Simulation summary

2H-tungsten diselenide in P6₃/mmc, chromium interstitial defect (Crᵢ) / r²SCAN+rVV10 with HSE06 band edges (remark: a lower state may be missing; less sure for a partly filled d or f shell; a charge may not be stable) / (2+/+) double donor level above the valence band 0.05 eV / (2+/+) double donor level below the conduction band 1.45 eV
wurtzite AlN co-doped with Ca (8.33% of cation sites) and Ti (8.33% of cation sites), (0001) growth plane, -2% biaxial strain, one quasi-random Al₄₀Ca₄Ti₄N₄₈ simulation cell, free of domain walls / r²SCAN+rVV10 / piezoelectric tensor component e33 at fixed internal coordinates -0.60 C m⁻² / ionic contribution to the piezoelectric coefficient e33 1.84 C m⁻² / C33 (clamped-ion) 456 GPa
Al₀.₈₃Sc₀.₁₇N with 12.5% cation-site La doping in the layered-hexagonal (h-BN-type) phase, layers held planar, fully relaxed, single Al₃₄Sc₈La₆N₄₈ SQS / DFT-PBEsol (remark: the same calculation in HSE06 missed its lab check) / calculated energy band gap (counting any defect levels) 1.66 eV
AlMe2Cl adsorbed on Si(100)-(2×1), with one OH and one H on each dimer, and every OH on the same side of the row, intact molecule, surface coverage 0.85 nm^-2 / RPBE-D3//r²SCAN+rVV10 (remark: not checked against measurements) / adsorption energy relative to ½ [AlMe2Cl]2 -0.75 eV
the gas-phase dissociative electron attachment e⁻ + Fe(CO)(NO) → Fe(CO)⁻ + NO / CCSD(T)//ωB97X-D3(BJ) (remark: not checked against measurements; some of this molecule's thresholds have a large triples correction) / 0 K thermochemical threshold energy 1.11 eV
monoclinic (P21/c) HfO2 with Se on 6.25% of the anion sites, stress-free, Hf32O60Se4 cell / r²SCAN+rVV10 / average effective coordination number of Hf 6.1 / average bond distance of Hf to its bonded neighbors 2.128 Å / average effective coordination number of O 3.3 / average bond distance of O to its bonded neighbors 2.130 Å / average effective coordination number of Se 4.2 / average bond distance of Se to its bonded neighbors 2.689 Å
perovskite phase of SrTiO₃, (001)-oriented film under 0% epitaxial strain, P1 symmetry, pseudocubic axes a ≤ b, monodomain at 0 K and fixed strain / DFT (LDA) (remark: the same calculation in r2SCAN+rVV10 missed its lab check; a very soft mode makes the permittivity uncertain normal to the film; functionals disagree on how polar it is; the cell is polar, so this may be a frozen ferroelectric's response; its symmetry isn't settled; omits the quantum motion that keeps real SrTiO3 non-polar) / directionally averaged static relative permittivity εr 1840 / static out-of-plane permittivity 580 / a-axis static dielectric constant 2380 / εb(0) 2570 / static dielectric constant along c 570
the gas-phase reaction Al(NEtMe)3 + H2O → Al(NEtMe)2(OH) + HNEtMe / transition-state theory on ωB97M(2)//PBE0-D3(BJ) (remark: not checked against measurements; the reactants first form a complex; the barrier from the reactants' complex may be much higher) / log10 of the pseudo-first-order rate constant in s⁻¹ at 100 Pa of co-reactant and 200 °C 6.7 / log10 of the pseudo-first-order rate constant in s⁻¹ at 100 Pa of co-reactant and 300 °C 5.8 / log10 of the pseudo-first-order rate constant in s⁻¹ at 100 Pa of co-reactant and 400 °C 5.2
4H-silicon carbide, interstitial nitrogen diffusion, path: the lowest for long-range travel within one plane, charge 0 / DFT-r2SCAN (remark: not checked against measurements) / migration energy barrier 2.44 eV
amorphous indium zinc oxide with an atomic In:Zn ratio of 1:3, Zn atom (bonded to 4 O; 3.52 Å from the defect) at an O vacancy holding one H (charge +1; as H on metal; the missing O was bonded to 1 In and 3 Zn; nearest metals Zn at 1.9 Å, Zn at 2.0 Å, In at 2.3 Å, Zn at 2.4 Å and Zn at 3.1 Å) / LAK on r²SCAN geometries (remark: such values missed their lab check; a learned potential made the glass) / ⁶⁷Zn quadrupole coupling constant (C_Q) 21.4 MHz
bare a-InGaZnO₄, N atom (bonded to 2 C and Zr) of intact adsorbed ZrCp(NMe2)3, surface coverage 0.86 nm⁻² / r²SCAN on r²SCAN+rVV10 geometries (remark: one small patch, and a learned potential made the glass; at best metastable, as a reacted form is lower) / ground-state q_Bader(N) -1.27 e / final-state Bader charge of N, including the core-hole charge -1.21 e / number of electrons gained by the adsorbate on core-hole formation from Bader analysis, which overestimates the charge transfer 0.18
nickel monosilicide in Pnma, freestanding (100) thin film (t = 0.77 nm), 12 atomic layers thick, terminated on each side by Si 0.87 Å above the next Ni plane before relaxation, ordered top-side N adsorption at 5.4×10¹⁴ atoms/cm² / PBEsol on rescaled r²SCAN geometries (remark: partly reconstructed from the ideal cut) / Fermi-level DOS normalized per conductor atom 0.377 states/(eV atom)